Calculated properties

SrLaMnNbO6 (space group Pc) was studied in derived from displacements and Berry phases for the dielectric response (r²SCAN), where its lowest polar phonon frequency equals 82 cm^-1.
Within derived from displacements and Berry phases for the dielectric response (r²SCAN+U), CuCo2SiO5 (space group C2/m) is found to have a lowest polar phonon frequency of 85 cm^-1.
Li7W5O16 (space group P1) was studied in derived from displacements and Berry phases for the dielectric response (r²SCAN+U+rVV10), where its lowest polar phonon frequency equals 66 cm^-1.
Within derived from displacements and Berry phases for the dielectric response (r²SCAN+U), Fe3PaO8 (space group Cmmm) is found to have a lowest polar phonon frequency of 101 cm^-1.
orthorhombic CrVO4 was studied in derived from displacements and Berry phases for the dielectric response (r²SCAN+U), where its lowest polar phonon frequency equals 234 cm^-1.
K3V3O8 (space group P-3m1, trigonal) was studied in derived from displacements and Berry phases for the dielectric response (r²SCAN+U), where its lowest polar phonon frequency equals 62 cm^-1.
ZnCo3Fe8O16 (space group P1, triclinic) was studied in derived from displacements and Berry phases for the dielectric response (r²SCAN+U), where its lowest polar phonon frequency equals 164 cm^-1.
Within derived from displacements and Berry phases for the dielectric response (r²SCAN), Ba2Cu(AsO4)2 (space group C2/m, monoclinic) is found to have a lowest polar phonon frequency of 105 cm^-1.
Within derived from displacements and Berry phases for the dielectric response (r²SCAN+rVV10), Ba3NbO6 (space group P1, triclinic) is found to have a lowest polar phonon frequency of 77 cm^-1.
Within derived from displacements and Berry phases for the dielectric response (r²SCAN), SrFeTeO6 (space group C2) is found to have a lowest polar phonon frequency of 123 cm^-1.
MnTiO3 (space group R3c) was studied in derived from displacements and Berry phases for the dielectric response (r²SCAN+U), where its lowest polar phonon frequency equals 183 cm^-1.
CrTiSbO6 (space group P-421m) was studied in derived from displacements and Berry phases for the dielectric response (r²SCAN+U), where its lowest polar phonon frequency equals 116 cm^-1.